Q: What does optB88-vdW//r2SCAN+rVV10 give for the reaction [C2H3O2]* + MoCp2H2 → H* + [C2H3O2]MoH(C5H5)2* (MoCp2H2 = bis(cyclopentadienyl)dihydridomolybdenum) at a full inhibitor layer of acetic acid (bound by AcOH → C2H3O2* + ½ H2; 5.6 per nm²), less one molecule per cell, on clean (100) surface of TiN (slab cell with a surface area of 1.78 nm²) (remark: not checked against measurements; from a constrained structure, not a true saddle; the constraint may raise the top)?
A: The transition-state energy relative to the separated reactants is 2.23 eV and the E_a from the adsorbed state is 3.54 eV.

Task: estimate the ωB97M-V//r2SCAN+rVV10 result for the reaction [C5H9O2]* + Hf(NMe2)4 → NMe2* + [C5H9O2]Hf(NMe2)3* (Hf(NMe2)4 = tetrakis(dimethylamido)hafnium) at a full inhibitor layer of pivalic acid (bound by tBuCOOH + OH* → C5H9O2* + H2O; 3.3 per nm²) on non-crystalline HfO2 with 6.7 surface OH groups per square nanometer (slab cell with a surface area of 1.19 nm²) (remark: not checked against measurements; a higher saddle may lie on the way; an unconfirmed saddle; one patch of a glass that a learned potential made).
Answer: transition-state energy relative to the separated reactants 0.95 eV and E_a from the adsorbed state 1.67 eV